{"formula": "amorphous SiO2 with 4.1 OH/nm²", "case": "reaction C4H10O3P* + H* → BuPO3H2 at a full inhibitor layer of butylphosphonic acid (bound by BuPO3H2 + OH* → PC4H10O3* + H2O; 3.4 per nm²), simulation cell cross-section 1.45 nm²", "xc": "rev-vdW-DF2//r2SCAN+rVV10", "remark": "r2SCAN+rVV10 missed its lab check on layers' densities and losses; one patch of a glass that a learned potential made; the slab has a lower form", "activation barrier [eV]": 2.06}
{"formula": "α-Al2O3", "sg": "R-3c, no. 167", "case": "P_Al center, spin magnetic moments of 0 and 1 μB in charge states -2 and -3, respectively", "xc": "DD-r2SCAN", "remark": "a lower electronic state was found; one charge is never the lowest (negative U); such values missed their lab check", "FWHM at 0 K of the luminescence from hole capture by a centre of charge -3 [eV]": 0.76}
{"formula": "octafluorocyclobutane adsorbed on bare Rh(111)", "case": "coverage 1.01 × 10¹⁴ cm⁻², molecular state", "xc": "rev-vdW-DF2", "remark": "the same calculation in r2SCAN+rVV10 missed its lab check", "ΔE_ads (negative means binding) [eV]": -0.29}
{"formula": "SiCl2F adsorbed on the Si-terminated CoSi2(111) surface", "xc": "r2SCAN+rVV10//rev-vdW-DF2", "remark": "the same calculation in rev-vdW-DF2 missed its lab check", "formation energy relative to HF(g), SiH4(g), HCl(g) and H2(g) [eV]": -4.15}
{"formula": "4H-SiC", "sg": "P63mc, no. 186", "case": "N_i center, spin magnetic moments of 0 and 1 μB in charge states +1 and 0, respectively", "xc": "r2SCAN meta-GGA", "remark": "such values missed their lab check", "energy released on relaxing charge state +1 from the equilibrium geometry of charge state 0 to its own [eV]": 0.39, "Huang–Rhys factor on the q = +1 potential energy surface, starting from the q = 0 structure": 5.1, "ħΩ (charge +1, +1/0 configuration coordinate) [meV]": 68, "energy released on relaxing charge state 0 from the equilibrium geometry of charge state +1 to its own [eV]": 0.43, "Huang–Rhys factor on the q = 0 potential energy surface, starting from the q = +1 structure": 5.4, "ħΩ (charge 0, +1/0 configuration coordinate) [meV]": 73}
{"formula": "isolated neutral H–Cs atom pair", "case": "ΔE = E_pair − ΣE_atom, lowest electronic state identified", "xc": "scalar-relativistic LDA", "remark": "not checked against measurements", "interaction energy at a separation of 0.05 Å [eV]": 10208.9, "interaction energy at a separation of 0.07 Å [eV]": 6370.7, "interaction energy at a separation of 0.1 Å [eV]": 3698.3, "interaction energy at a separation of 0.125 Å [eV]": 2566.7, "interaction energy at a separation of 0.15 Å [eV]": 1884.6, "interaction energy at a separation of 0.2 Å [eV]": 1133.4}
{"formula": "ligand exchange [Cu(H2O)6]²⁺ + H2PO4⁻ ⇄ [Cu(H2PO4)(H2O)4]⁺ + 2 H2O in aqueous medium", "case": "ligand, in any protonation state: phosphate", "xc": "r2SCAN-D4/SMD//B3LYP-D4 with 12 explicit outer waters", "remark": "the same calculation in ωB97M-V/SMD missed its lab check; the method's mean absolute error on like measurements is 1.9 log units", "common logarithm of the equilibrium binding constant at 25 °C": 0.6}
{"formula": "free-standing (-111) slab of monoclinic (P21/c) Hf0.5Zr0.5O2 with 5 cation layers", "case": "alternate-plane Hf/Zr ordering, with in-plane lattice relaxation, areas of the bulk-truncated slab, bare surfaces", "xc": "r2SCAN+rVV10", "remark": "not checked against measurements", "⟨d_bond⟩ in cation layer 1 from the surface (both faces averaged) [Å]": 2.108, "⟨d_bond⟩ in cation layer 2 from the surface (both faces averaged) [Å]": 2.128, "⟨d_bond⟩ in cation layer 3 from the surface (both faces averaged) [Å]": 2.128}
{"formula": "Ca-doped antipolar orthorhombic Pbca Hf0.5Zr0.5O2 with 3.12% Ca on the cation sites and 1.56% charge-compensating O vacancies on the O sites", "case": "on a (111) polar-phase template at +1% epitaxial strain, in its own energetically favored orientation, one Zr16Hf15CaO63 quasirandom configuration", "xc": "r2SCAN meta-GGA", "remark": "not checked against measurements", "film energy relative to the polar orthorhombic phase (Pca2_1) film [meV per formula unit]": -5.9}
{"formula": "the aqueous half-reaction [CoCl4(H2O)2]⁻ + e⁻ ⇌ [CoCl4]²⁻ + 2 H2O", "xc": "ωB97M-V/SMD//B3LYP-D4 with no outer waters and a literature proton hydration energy", "remark": "this method missed its lab check; the method's mean absolute error on like measurements is 0.49 V; a closed shell was kept, though an open one is lower; a structure keeps a stray imaginary mode", "standard electrode potential vs SHE [V]": 2.29}
{"formula": "V_O defect in the interface region of SiO2 on GaN(1-100)", "case": "distance to interface 2 = 4.3 Å, in a-SiO2, Si coordination number 2", "xc": "r2SCAN meta-GGA", "remark": "one site in one model; a metastable level in HSE06; the same calculation in HSE06 missed its lab check", "E(+1/0) − E_V, with E_V of GaN [eV]": 1.41}
{"formula": "zincblende InSb", "case": "Si_In center, chemical potentials referenced to the elemental phases", "xc": "HSE06 hybrid DFT", "remark": "an unsure finite-size correction; not checked against measurements", "defect formation enthalpy with the Fermi energy at midgap [eV]": 1.00, "stable charge state q at midgap E_F [e]": 1, "formation energy in the +1 charge state with the Fermi level at the valence band maximum [eV]": 0.81}
{"formula": "gaseous TiCpF2", "case": "name: (cyclopentadienyl)difluorotitanium", "xc": "binary-encounter-Bethe (BEB) theory on Hartree-Fock orbitals with an ωB97M-V threshold", "remark": "not checked against measurements; Hartree-Fock's electronic state may differ from DFT's", "peak electron-impact total ionization cross section (TICS) [Å²]": 15.0, "position of the maximum in the electron ionisation cross-section [eV]": 86}
{"formula": "(010)-oriented monoclinic HfO2 between two (001)-oriented TiN electrodes with O added at an areal density of 3.7 nm⁻²", "case": "N atom (bonded to 4 Ti at 1.94 to 2.32 Å and 1 La at 2.34 Å; bonded to the added La; in the electrode's outer plane) at La on Ti's site (0.5 Å outside the electrode's outer plane) in a stack", "xc": "PBEsol ΔSCF on r2SCAN geometries", "remark": "atoms' shifts narrowly missed their lab check; one small model of the interface", "change in the same atom's N 1s binding energy on introducing the defect [eV]": -0.50, "initial-state contribution to the N 1s core-level shift relative to the same atom without the defect [eV]": -0.54, "final-state component of the N 1s CLS vs. the same atom in the defect-free cell [eV]": 0.04}
{"formula": "*NH2 + *O → *NH + *OH on Ni(111)", "xc": "rev-vdW-DF2", "remark": "not checked against measurements", "reaction energy at infinite separation of the adsorbed species [eV]": -0.16}
{"formula": "Si0.5Ge0.5(100)-(2×1), with one H on each dimer atom, then modified (H replaced by F: 1.6 per nm²)", "case": "recoil ejection of SiF from the surface, outward momentum normal to the surface imparted to the entire SiF moiety, attached via 3 Si–Ge bonds with its Si lying 1.53 Å beneath the topmost atom, 1.22 nm² simulation cell, 0 K", "xc": "RPBE on r2SCAN geometries", "remark": "not checked against measurements", "single-point removal energy of neutral SiF with no geometry optimization [eV]": 4.97}